At the the study of a defect (r2SCAN, against HSE06's band edges) level, interstitial Ga in Sr3MoO6 [R-3] shows a formation energy of the defect with the Fermi level at mid-gap, under growth conditions that favour it of -0.64 eV and an interstitial formation energy at mid-gap (elemental reference) of -1.41 eV.
According to the study of a defect (r2SCAN, against HSE06's band edges), a Co substitutional on Si in 24R-silicon carbide [R3m, No. 160] has a formation energy of the defect with the Fermi level at mid-gap, under growth conditions that favour it of 3.69 eV.
At the the study of a defect (r2SCAN, against HSE06's band edges) level, Cu at an interstitial site in cubic indium oxide shows a formation energy of the defect with the Fermi level at mid-gap, under growth conditions that favour it of 1.33 eV and an interstitial formation energy at mid-gap (elemental reference) of 1.33 eV.
At the the study of a defect (r2SCAN+rVV10, against HSE06's band edges) level, Li on Cd's site in Hg2Cd3SeS4 [I-4m2] shows a formation energy of the defect with the Fermi level at mid-gap, under growth conditions that favour it of 0.37 eV and an E_form (lowest-energy defect site, midgap E_F, growth conditions favouring the defect) of 0.37 eV.
According to the study of a defect (r2SCAN, against HSE06's band edges, with one trapped carrier's self-interaction removed), Cu at an interstitial site in MgHgZn2S4 [I-42m, No. 121] has a formation energy of the defect with the Fermi level at mid-gap, under growth conditions that favour it of 0.79 eV and an interstitial formation energy at mid-gap (elemental reference) of 0.66 eV.
At the the study of a defect (r2SCAN, against HSE06's band edges) level, a Pd substitutional on Si in 9R-barium metasilicate shows a formation energy of the defect with the Fermi level at mid-gap, under growth conditions that favour it of -1.71 eV.
At the the study of a defect (r2SCAN+rVV10, against HSE06's band edges) level, Na at an interstitial site in Hg2CdTe2Se [Cmc2_1, No. 36] shows a formation energy of the defect with the Fermi level at mid-gap, under growth conditions that favour it of -0.10 eV and an interstitial formation energy at mid-gap (elemental reference) of -1.72 eV.
According to the study of a defect (r2SCAN, against HSE06's band edges), a Ta substitutional on Mo in Cu4Mo5O17 [P-1, No. 2] has a formation energy of the defect with the Fermi level at mid-gap, under growth conditions that favour it of 0.84 eV.
According to the study of a defect (r2SCAN+rVV10, against HSE06's band edges), a Ge substitutional on Bi in BaMgBiF [P4/nmm, No. 129] has a formation energy of the defect with the Fermi level at mid-gap, under growth conditions that favour it of 0.21 eV.
At the the study of a defect (r2SCAN, against HSE06's band edges) level, a Li substitutional on Zn in ordered ZnSe0.25S0.75 [R3m, No. 160] shows a formation energy of the defect with the Fermi level at mid-gap, under growth conditions that favour it of -0.26 eV.
According to the study of a defect (r2SCAN, against HSE06's band edges), interstitial Mn in β-ZnP2 [P21/c] has a formation energy of the defect with the Fermi level at mid-gap, under growth conditions that favour it of 2.18 eV and an interstitial formation energy at mid-gap (elemental reference) of 1.46 eV.
At the the study of a defect (r2SCAN+rVV10, against HSE06's band edges) level, Ni at an interstitial site in Ag2HgGeTe3S [Cm, No. 8] shows a formation energy of the defect with the Fermi level at mid-gap, under growth conditions that favour it of 1.63 eV and an interstitial formation energy at mid-gap (elemental reference) of 0.98 eV.
At the the study of a defect (r2SCAN, against HSE06's band edges, with one trapped carrier's self-interaction removed) level, a Cs substitutional on Sr in Sr2HfO4 [P4_2/ncm, No. 138] shows a formation energy of the defect with the Fermi level at mid-gap, under growth conditions that favour it of 0.30 eV and an E_form (lowest-energy defect site, midgap E_F, growth conditions favouring the defect) of 0.30 eV.
According to the study of a defect (r2SCAN, against HSE06's band edges, with one trapped carrier's self-interaction removed), a Zr substitutional on Mo in Cu2MoO4 [Fddd, No. 70] has a formation energy of the defect with the Fermi level at mid-gap, under growth conditions that favour it of 2.67 eV.
According to the study of a defect (r2SCAN, against HSE06's band edges), Cu on Sr's site in Sr3Ga2O6 [I4/mmm] has a formation energy of the defect with the Fermi level at mid-gap, under growth conditions that favour it of 2.33 eV.
At the the study of a defect (r2SCAN, against HSE06's band edges, with one trapped carrier's self-interaction removed) level, Na at an interstitial site in Ba3Sc4O9 [R-3m, No. 166] shows a formation energy of the defect with the Fermi level at mid-gap, under growth conditions that favour it of 1.61 eV and an interstitial formation energy at mid-gap (elemental reference) of 1.61 eV.
At the the study of a defect (r2SCAN+rVV10, against HSE06's band edges) level, H at an interstitial site in PbFCl-type calcium fluorochloride shows a formation energy of the defect with the Fermi level at mid-gap, under growth conditions that favour it of 2.53 eV.
According to the study of a defect (r2SCAN+rVV10, against HSE06's band edges), F at an interstitial site in titanium disulfide [R-3m, No. 166] has a formation energy of the defect with the Fermi level at mid-gap, under growth conditions that favour it of 1.58 eV and an interstitial formation energy at mid-gap (elemental reference) of -1.96 eV.
According to the study of a defect (r2SCAN, against HSE06's band edges), Ar at an interstitial site in ordered Hf0.5Ti0.5O2 [P2_12_12, No. 18] has a formation energy of the defect with the Fermi level at mid-gap, under growth conditions that favour it of 6.15 eV and an interstitial formation energy at mid-gap (elemental reference) of 6.15 eV.
At the the study of a defect (r2SCAN+rVV10, against HSE06's band edges) level, a Zn substitutional on Ga in CuGa3As2Te2 [P-4m2, No. 115] shows a formation energy of the defect with the Fermi level at mid-gap, under growth conditions that favour it of -0.03 eV.
At the the study of a defect (r2SCAN, against HSE06's band edges) level, a Cu substitutional on Fe in frohbergite (iron ditelluride) shows a formation energy of the defect with the Fermi level at mid-gap, under growth conditions that favour it of 0.84 eV.
According to the study of a defect (r2SCAN, against HSE06's band edges), interstitial Cu in MgHgSi2P4 [I-4] has a formation energy of the defect with the Fermi level at mid-gap, under growth conditions that favour it of 1.63 eV and an interstitial formation energy at mid-gap (elemental reference) of 0.93 eV.
At the the study of a defect (r2SCAN, against HSE06's band edges) level, an O vacancy in Ba3In2(PO4)4 [P2_1/c, No. 14] shows a formation energy of the defect with the Fermi level at mid-gap, under growth conditions that favour it of 1.40 eV.
According to the study of a defect (r2SCAN, against HSE06's band edges), Be at an interstitial site in In4GeS4 [Pa-3, No. 205] has a formation energy of the defect with the Fermi level at mid-gap, under growth conditions that favour it of 0.79 eV and an interstitial formation energy at mid-gap (elemental reference) of -0.21 eV.